DFT results

crystal, symmetry, method, remark, result
tetragonal Fe2LaSi2, "I4/mmm, no. 139", r2SCAN, -, average volume per atom 16 Å3/atom
trigonal CGaHfTi, "P-3m1, no. 164", MS1, -, mean density of states in a window of roughly ±0.2 eV centred on E_F 0.313 states/eV per atom
cubic AgCuScZn, "F-43m, no. 216", PBEsol, -, lowest ω_opt(Γ) (< 0 if imaginary) 102.5 1/cm
rhombohedral Ba2BiO6Os, "R-3, no. 148", r2SCAN+rVV10, not the ground state, magnetization M 0.3 Bohr magnetons per atom